Compound	Space group	Method	C44 [GPa]	Poisson's ratio from the Hill-averaged bulk and shear moduli	Polycrystalline longitudinal elastic wave velocity vl [km s⁻¹]	Speed of sound (shear waves, polycrystal) [km s⁻¹]	Debye temperature from elastic constants [K]
Mg2PbSiBi4	I-4, No. 82	PET-OMat-S (machine-learned potential)	13.71	0.354	2.648	1.259	126.0